YMo2N5 [#63] by DFT (r2SCAN) => E_f -0.9 eV per atom